Calculated properties

Q: What does DFT (LDA) give for SnGe₂SeTe₂ (P3m1, No. 156) (remark: doubtful: the gap is so narrow that the bands may be inverted)?
A: The directional harmonic mean hole mass ⟨1/mh*⟩⁻¹ is 0.096 m₀.

Task: estimate the DFT (r2SCAN) result for InAlO3 (R32) (+0.75% uniaxial strain along [0001]) (remark: doubtful).
Answer: directional harmonic mean hole mass ⟨1/mh*⟩⁻¹ 1.741 m₀

Q: What does DFT-PBEsol give for yttrium orthoaluminate (R3̄c, No. 167)?
A: The directional harmonic mean hole mass ⟨1/mh*⟩⁻¹ is 0.928 m₀.

Q: What does DFT-PBEsol give for chalcopyrite BeSiN2 (I-42d) (remark: doubtful)?
A: The directional harmonic mean hole mass ⟨1/mh*⟩⁻¹ is 0.676 m₀.

Q: What does DFT-PBE give for BaSrZr₂O₆ (P4/mmm, No. 123) (+2.4% uniaxial strain along [001]) (remark: doubtful)?
A: The directional harmonic mean hole mass ⟨1/mh*⟩⁻¹ is 1.336 m₀.

Q: What does BLYP give for zirconia (P4₂/nmc, No. 137) (remark: doubtful)?
A: The directional harmonic mean hole mass ⟨1/mh*⟩⁻¹ is 1.565 m₀.

Q: What does r2SCAN+D3(BJ) give for CdSn3O4 (P4mm)?
A: The directional harmonic mean hole mass ⟨1/mh*⟩⁻¹ is 0.811 m₀.

Q: What does revPBE+D3(BJ) give for SnGeSi₂O₈ (Pm, No. 6) (at 7.5 GPa)?
A: The directional harmonic mean hole mass ⟨1/mh*⟩⁻¹ is 1.442 m₀.

Task: estimate the DFT (LDA) result for GaAlO₃ (R3m, No. 160).
Answer: directional harmonic mean hole mass ⟨1/mh*⟩⁻¹ 1.222 m₀

Q: What does DFT (r2SCAN) give for TiSnSi₂O₈ (C2, No. 5) (on the lattice of SnSi2GeO8)?
A: The directional harmonic mean hole mass ⟨1/mh*⟩⁻¹ is 3.306 m₀.

Task: estimate the PW91+SOC result for rock salt rubidium bromide (at 3 GPa).
Answer: directional harmonic mean hole mass ⟨1/mh*⟩⁻¹ 1.113 m₀

Q: What does DFT-PBE give for Y₂ScAlO₆ (P4/mmm, No. 123) (on the lattice of Bi2ScAlO6) (remark: doubtful)?
A: The directional harmonic mean hole mass ⟨1/mh*⟩⁻¹ is 1.084 m₀.

Q: What does PBE+D3(BJ) give for ordered Ga₀.₅Al₀.₅N (P3m1, No. 156) (+2% biaxial strain in the (0001) plane, other dimensions held)?
A: The directional harmonic mean hole mass ⟨1/mh*⟩⁻¹ is 0.914 m₀.

Q: What does DFT (LDA) give for In₂Al₂PAs₃ (R3m, No. 160)?
A: The directional harmonic mean hole mass ⟨1/mh*⟩⁻¹ is 0.132 m₀.

Task: estimate the mBJ result for La₂Lu₂N₃F₃ (Pm, No. 6).
Answer: directional harmonic mean hole mass ⟨1/mh*⟩⁻¹ 1.316 m₀

Task: estimate the DFT (LDA) result for α-gallium oxide (R3̄c, No. 167) (+1% uniaxial strain along [0001]).
Answer: directional harmonic mean hole mass ⟨1/mh*⟩⁻¹ 1.302 m₀